Crystal, Theory, Conduction band step from SiO2 to RhF3 [eV]
R-3c RhF3(01-12) on P3221 SiO2(10-10), r²SCAN+rVV10 with HSE06 band edges, -2.97